{"compound": "CaMnBr4Cl2", "space_group": "C2, No. 5", "method": "HSE06 hybrid DFT", "net magnetization [μB/atom]": 0.38}